Calculated properties

1. Ti at the Σ3 (112)[1-10] twin (coherent, symmetric tilt) in bcc Mo, substituting for Mo, 2.74 solute atoms per nm²: DFT-r2SCAN (remark: the solute's site lies off the boundary plane) min. Ti-Mo interatomic distance, d_min 2.76 angstrom, Bader charge of the Ti solute 1.20 e, increase in normal expansion over the pure, solute-free grain boundary 0.00 angstrom
2. P at the (11-24)[1-100] symmetric tilt grain boundary in hcp Ru, interstitial, 3.1 solute atoms per nm²: DFT-r2SCAN min. P-Ru interatomic distance, d_min 2.26 angstrom, Bader charge of the P solute -0.24 e, increase in normal expansion over the pure, solute-free grain boundary 0.25 angstrom
3. P21/c Hf0.5Zr0.5O2 with 6.25% of the cations replaced by Ge, clamped to the polar phase's (001) plane at 0% biaxial strain, in its own lowest orientation, one quasi-random Hf15Zr15Ge2O64 cell: DFT-PBEsol (remark: not checked against measurements) tr(ε^S)/3 (static, relative) 19.9, ε⊥ at constant strain (long axis ∥ film normal, twofold axis in the film plane) 16.7, mean high-frequency relative permittivity 5.15, smallest principal static relative permittivity, strain-clamped 16.6, middle eigenvalue of the static dielectric tensor at fixed strain 21.4, maximum principal value of the clamped static dielectric tensor (constant strain) 21.8
4. formation of [CeF4(OH)(H2O)]²⁻(aq) and H⁺(aq) from [CeF4(H2O)2]⁻(aq): ωB97M-V/C-PCM//B3LYP-D4 with no outer waters and a literature proton hydration energy (remark: the same calculation in ωB97M-V/SMD missed its lab check) pKa value at 25 °C 12.9
5. gaseous SnCl4(NCMe), name: (acetonitrile)tetrachlorotin: PBE0-D3(BJ)//ωB97X-D3(BJ) (remark: not checked against measurements) vertical ionization energy 10.50 eV, adiabatic ionisation energy 9.57 eV, vertical electron affinity 0.86 eV, adiabatic electron affinity (AEA) with the anion as a loose complex of fragments 2.69 eV, anion VDE (anion is a weakly bound complex of fragments) 4.13 eV
6. low-density amorphous InGaZnO4 (4.75 g/cm³), In atom (bonded to 4 O and 1 H; to 5 O without the defect; 1.84 Å from the defect) at an O vacancy holding two H (charge 0; as two H on metals; the missing O was bonded to 2 In and 1 Zn; nearest metals In at 2.1 Å, In at 2.5 Å, Zn at 2.5 Å, Zn at 2.6 Å and Zn at 3.7 Å): HSE06 on r2SCAN geometries (remark: such values missed their lab check, which had only other elements; a learned potential made the glass) C_Q(¹¹⁵In) -290 MHz
7. non-crystalline SiO2 of normal mass density from a bond-switching simulation, reaction Si-O + NH3 → Si-NH2 + H-O of one molecule with one Si-O bond, at one 1.63 Å bond picked for a low transition state, with the attacked Si bonded to 4 O, and the leaving O to 2 Si at an angle of 131° to the bond, at the transition state: r2SCAN+rVV10 (remark: the glass is a bond-switching model) ν_imag (rest of the glass frozen) 166 cm^-1, Si–O distance (attacked atom to leaving atom) 2.47 angstrom, distance from the molecule-derived N to the attacked Si site 1.81 angstrom, distance of the transferred hydrogen atom from the molecule's nitrogen atom 1.08 angstrom, r(leaving O···transferred H) 1.53 angstrom
8. single Cu adatom on the Ag(111) surface: transition-state theory on PBEsol with r2SCAN+rVV10's prefactor (remark: the same calculation in r2SCAN+rVV10 missed its lab check on barriers) hopping rate per path in the easiest direction at 25 °C 6.7e+10 s⁻¹
9. gas-phase dissociation Ru(allyl)2(cod) → Ru(allyl)2 + cod, cod: 1,5-cyclooctadiene: B2GP-PLYP-D3(BJ)//ωB97X-D3(BJ) (remark: not checked against measurements; a ground state's spin is unsure) bond dissociation energy (BDE) at 0 K 2.84 eV
10. rutile TiO2 with 2 Sc for Ti and 2 Sb for Ti in 8 formula units, lowest arrangement found, stress-free, space group C2/m: DFT-PBEsol (remark: not checked against measurements) ω_min of the optical phonons at Γ (24-atom cell, nonanalytic term excluded) 98 cm^-1, frequency of the highest zone-center optical mode (24 atoms per cell, no LO/TO splitting) 777 cm^-1
11. amorphous oxide of In and Ga in the atomic ratio 1:2, Ga atom (bonded to 5 O at 1.89 to 2.03 Å), defect-free, quenched sample 1: DFT-r2SCAN (remark: such values missed their lab check; a learned potential made the glass) gallium-71 quadrupolar coupling C_Q 9.8 MHz, quadrupolar asymmetry parameter ηQ 0.83
12. the gas-phase ion-pair formation e⁻ + SiCpCl3 → SiCl3⁻ + Cp⁺ + e⁻: r2SCAN-D4//ωB97X-D3(BJ) (remark: not checked against measurements) 0 K thermochemical threshold energy 8.40 eV